With r2SCAN meta-GGA, we obtain for substitutional N on the Ge site at the 30° Shockley partial dislocation in Ge in Fd-3m, #227 (Burgers vector 1/6⟨112⟩, line along ⟨110⟩, glide plane (111), core structure: glide set, with its core atoms paired along the line, one defect per 16.1 Å of line) a N nearest-neighbour distance at the dislocation core (q = -1) of 1.93 Å, a Loewdin partial charge of the nitrogen atom at the dislocation core, for overall defect charge -1 of -0.77 e, a distance r from the core center, most stable site, charge state -1 of 1.0 Å and an excess Voronoi volume of its most stable site in the clean dislocation core, for charge state -1 of 2.3 %.
Calculations on N_i at the Frank partial (vacancy type) in Si in Fd-3m, #227 (Burgers vector 1/3⟨111⟩, line along ⟨110⟩, fault plane (111), core structure: 5/7 ring, with every atom fourfold, one defect per 15.4 Å of line) with r2SCAN meta-GGA yield a dNN(N), bulk, q = 0 of 1.72 Å, a Löwdin atomic charge on N in the bulk (q = 0) of -0.94 e, a Hirshfeld-projected atomic moment of nitrogen in the bulk for defect charge 0 of 0.04 Bohr magnetons and a ΔV_rel (bulk, q = 0) of 4.6 Å^3.